Simulation summary

| crystal | space group | functional | volume [Å³/atom] |
|---|---|---|---|
| ZnGeO3 | R-3 | DFT (r2SCAN) | 9.9 |